First-principles data

With PBEsol, we obtain for Al1 In1 P1 Sb1 in P3m1 a heat of formation of -0.18 eV atom⁻¹. With r²SCAN, we obtain for Bi1 Co1 Sb1 Y6 in P6̄ (+3% biaxial strain in the (10-10) plane) a lattice constant c of 4.241 angstrom, a volumetric mass density of 6.015 g cm⁻³, a nearest-neighbor distance averaged over all atoms of 3.038 angstrom, a minimum first-shell coordination distance d_min of Sb of 3.217 angstrom, a distance from Sb to its farthest first-shell neighbor of 3.361 angstrom and an ε⊥ (normal to the (101̄0) plane) of -2.519 %. Calculations on In1 Nb15 in Pm3̄m with PBEsol yield an average DOS within approximately ±0.4 eV of the Fermi level of 1.091 states/eV per atom. Calculations on C8 Si5 Ti3 in P3m1 with SevenNet-l3i5 (machine-learned potential) yield a cell volume per atom of 11.5 Å^3/atom.